According to r2SCAN+SOC, the (100) surface of Nb6WPt (I4/mmm) (11.4 Å film) has a density of states N(E) averaged over approximately E$_F$ ± 0.2 eV of 0.905 states/eV per atom.
According to DFT (r2SCAN), YMnFeGe2 (I-4m2) has a density of states N(E) averaged over approximately E$_F$ ± 0.2 eV of 0.550 states/eV per atom, a spin polarisation of the electronic states near the Fermi level of -32.87 % and a highest spin magnetic moment among all atomic sites of 3.516 Bohr magnetons.
According to rVV10, a sheet of h-W$_2$N$_3$ (1 ML) has a density of states N(E) averaged over approximately E$_F$ ± 0.2 eV of 0.410 states/eV per atom.
According to DFT-LDA, the (010) surface plane of orthorhombic HfZr$_2$N (Immm, No. 71) (film thickness 6.6 Å) has a density of states N(E) averaged over approximately E$_F$ ± 0.2 eV of 0.711 states/eV per atom.
At the HSEsol level, the (10-10) surface plane of hexagonal Zr$_6$Ga$_2$Al (P-62m, No. 189) (film thickness 6.5 Å) shows a density of states N(E) averaged over approximately E$_F$ ± 0.2 eV of 1.341 states/eV per atom.
At the DFT (PBEsol) level, the (110) surface plane of tetragonal Ca$_4$YSe$_5$ (I4/mmm, No. 139) (film thickness 11.6 Å) shows a density of states N(E) averaged over approximately E$_F$ ± 0.2 eV of 0.170 states/eV per atom.
At the WC level, the (001) surface plane of tetragonal HfIn$_2$ (I4$_1$/amd, No. 141) (film thickness 13.4 Å) shows a density of states N(E) averaged over approximately E$_F$ ± 0.2 eV of 0.424 states/eV per atom.
According to AM05, YZrAs (P4/nmm) has a density of states N(E) averaged over approximately E$_F$ ± 0.2 eV of 0.925 states/eV per atom.
According to r2SCAN+rVV10, the (110) surface plane of tetragonal WAs (I4$_1$md, No. 109) (film thickness 7.1 Å) has a density of states N(E) averaged over approximately E$_F$ ± 0.2 eV of 0.504 states/eV per atom.
At the DFT (r2SCAN) level, orthorhombic Fe$_5$Pt$_2$PdNi$_2$ (Pmmm, No. 47) shows a density of states N(E) averaged over approximately E$_F$ ± 0.2 eV of 0.565 states/eV per atom, a spin polarisation of the electronic states near the Fermi level of -53.14 % and a highest spin magnetic moment among all atomic sites of 3.128 Bohr magnetons.
At the DFT (r2SCAN) level, the (010) surface of Ag2GaS3 (Cc) (6.0 Å film) shows a density of states N(E) averaged over approximately E$_F$ ± 0.2 eV of 0.878 states/eV per atom.
At the hybrid DFT (HSE06) level, the (10-10) surface plane of hexagonal IrNi$_5$ (P-62m, No. 189) (film thickness 3.8 Å) shows a density of states N(E) averaged over approximately E$_F$ ± 0.2 eV of 0.300 states/eV per atom, a spin polarisation of the electronic states near the Fermi level of -8.24 % and a highest spin magnetic moment among all atomic sites of 1.139 Bohr magnetons.
At the DFT (r2SCAN) level, a (001) film of Zr$_3$NbBi (thickness ≈ 11 Å, indices referred to the ordered cell) shows a density of states N(E) averaged over approximately E$_F$ ± 0.2 eV of 1.271 states/eV per atom.
At the MS-B86bl level, the (110) surface of Zr4PtCu (P4/mmm) (9.3 Å film) shows a density of states N(E) averaged over approximately E$_F$ ± 0.2 eV of 0.979 states/eV per atom.
According to hybrid DFT (HSE06), cubic RhSn$_2$ (Fm-3m, No. 225) has a density of states N(E) averaged over approximately E$_F$ ± 0.2 eV of 0.314 states/eV per atom and a ⟨v$_F$⟩ of 10.25 10⁵ m/s.
At the DFT (PBEsol) level, the (100) surface plane of monoclinic Sc$_2$Cr$_2$CSi$_2$ (C2/m, No. 12) (film thickness 12.7 Å) shows a density of states N(E) averaged over approximately E$_F$ ± 0.2 eV of 0.596 states/eV per atom and a spin polarisation of the electronic states near the Fermi level of 13.80 %.
At the DFT (r2SCAN) level, the (0001) surface plane of beta-U$_2$N$_3$ (film thickness 17.0 Å) shows a density of states N(E) averaged over approximately E$_F$ ± 0.2 eV of 0.632 states/eV per atom, a spin polarisation of the electronic states near the Fermi level of 100 % and a highest spin magnetic moment among all atomic sites of 1.283 Bohr magnetons.
At the DFT (PBEsol) level, the (010) surface plane of monoclinic CoMnS$_3$ (P2$_1$/m, No. 11) (film thickness 8.2 Å) (remark: doubtful) shows a density of states N(E) averaged over approximately E$_F$ ± 0.2 eV of 0.603 states/eV per atom, a spin polarisation of the electronic states near the Fermi level of -25.07 % and a highest spin magnetic moment among all atomic sites of 2.115 Bohr magnetons.
At the DFT (r2SCAN) level, RuRb₂Cl₅Br (#107) (remark: doubtful: the run may have ended in a false, metastable or unconverged electronic or spin state) shows a density of states N(E) averaged over approximately E$_F$ ± 0.2 eV of 0.495 states/eV per atom and a spin polarisation of the electronic states near the Fermi level of -100 %.
At the TM level, hexagonal Sc$_6$RhAs$_2$ (P-62m, No. 189) shows a density of states N(E) averaged over approximately E$_F$ ± 0.2 eV of 1.342 states/eV per atom.
According to HSEsol, the (100) surface plane of monoclinic Sc$_5$CO$_5$ (C2/m, No. 12) (film thickness 4.7 Å) has a density of states N(E) averaged over approximately E$_F$ ± 0.2 eV of 0.167 states/eV per atom.
At the vdW-DF level, the (001) surface of MgLa2 (Cmcm) (8.6 Å film) (remark: doubtful: the cells may differ in a second way, such as a distortion that only some of them made, so their differences needn't come from the stated change) shows a density of states N(E) averaged over approximately E$_F$ ± 0.2 eV of 1.573 states/eV per atom.
At the r2SCAN+SOC level, Sc3HfSn2C2 (P3m1) shows a density of states N(E) averaged over approximately E$_F$ ± 0.2 eV of 0.324 states/eV per atom.
At the DFT-LDA level, the (110) surface plane of orthorhombic Mn$_3$Pt$_2$Ni$_5$ (Pmmm, No. 47) (film thickness 8.4 Å) shows a density of states N(E) averaged over approximately E$_F$ ± 0.2 eV of 1.303 states/eV per atom, a spin polarisation of the electronic states near the Fermi level of -7.21 % and a highest spin magnetic moment among all atomic sites of 3.881 Bohr magnetons.
At the DFT (r2SCAN) level, NbPtGe (P-6m2) shows a density of states N(E) averaged over approximately E$_F$ ± 0.2 eV of 0.655 states/eV per atom and a ⟨v$_F$⟩ of 3.915 10⁵ m/s.
According to SG4, the (101) surface plane of tetragonal Ti$_4$IrRh (P4/mmm, No. 123) (film thickness 11.6 Å) has a density of states N(E) averaged over approximately E$_F$ ± 0.2 eV of 0.818 states/eV per atom.
According to DFT (r2SCAN), a (001) film of AuSn$_4$ (thickness of about 10 Å, with substitution of the outermost Sn by Sb) has a density of states N(E) averaged over approximately E$_F$ ± 0.2 eV of 0.310 states/eV per atom.
According to hybrid DFT (HSE06), the (010) surface plane of monoclinic Nb$_4$Ru$_5$Co (C2/m, No. 12) (film thickness 8.4 Å) has a density of states N(E) averaged over approximately E$_F$ ± 0.2 eV of 0.675 states/eV per atom.
At the DFT (PBEsol) level, the (110) surface plane of cubic ScHfRuCo (F-43m, No. 216) (film thickness 6.7 Å) (remark: doubtful) shows a density of states N(E) averaged over approximately E$_F$ ± 0.2 eV of 0.925 states/eV per atom.
According to DFT (PBEsol), the (11-20) surface plane of hexagonal Y$_2$SnC (P6$_3$/mmc, No. 194) (film thickness 7.2 Å) (remark: doubtful) has a density of states N(E) averaged over approximately E$_F$ ± 0.2 eV of 0.517 states/eV per atom.
According to SG4, the (10-11) surface plane of rhombohedral Ag$_2$Cu$_2$In (R-3m, No. 166) (film thickness 10.0 Å) has a density of states N(E) averaged over approximately E$_F$ ± 0.2 eV of 0.298 states/eV per atom.
According to DFT (r2SCAN), the (100) surface plane of tetragonal BaScSn (P4/nmm, No. 129) (film thickness 12.4 Å) has a density of states N(E) averaged over approximately E$_F$ ± 0.2 eV of 1.273 states/eV per atom.